Calculated properties

[MACE-MPA-0 (machine-learned potential)] Ti2MoRh (P4/mmm), P4/mmm order with 33% unlike pairs: volume per atom = 15 A^3/atom
[r²SCAN-L] Ni2AgRu4 (Imm2): calculated bandgap energy = 0.0 eV
[BEEF-vdW] CH5NSe2 (Pc), at 4 gigapascals: volume per atom = 13 A^3/atom
[PBEsol] In3AlN2Sb2 (Cm): D(E) averaged from about 0.2 eV below to about 0.2 eV above EF = 0.349 states/eV per atom
[SCAN] WMn2Ge (P4/mmm), under biaxial strain of +1.5% in the (001) plane: volume per atom = 13 A^3/atom
[PBEsol] CaGe2P2 (R-3m), under biaxial strain of +0.8% in the (0001) plane: D(E) averaged from about 0.2 eV below to about 0.2 eV above EF = 0.083 states/eV per atom, strain energy = 1.102 meV/atom, direction-averaged in-plane stress σip (positive for tension) = 1.195 GPa
[r2SCAN] InGaAl5N7 (R3m): directionally averaged hole effective mass (harmonic mean) = 0.779 m₀, isotropic shear modulus μ (Hill approximation) = 109.3 GPa, VRH-averaged elastic modulus E = 276.2 GPa, elastic tensor component C11 = 372.4 GPa, elastic tensor component C12 = 115.1 GPa
[r2SCAN] In4PAsSb2 (Amm2), at 1 GPa: K0 = 56 GPa